Calculated properties

[rev-vdW-DF2] Ru(CH3C(O)CHC(CH2)O)(acac)(CO)2 adsorbed on Ru(10-15), acac: acetylacetonate (remark: this method missed its lab check): formation energy taking Ru(s), CH4(g), H2O(g) and H2(g) as the reference states = 9.49 eV
[CCSD(T)//ωB97X-D3(BJ)] oxidative addition Ru(CO)3(g) + SiH2Cl2(g) → Ru(SiH2Cl)Cl(CO)3(g) (remark: the same calculation in ωB97M-V missed its lab check on transition metals' reaction enthalpies): enthalpy change from reactants to products at 298 K = -175.5 kJ/mol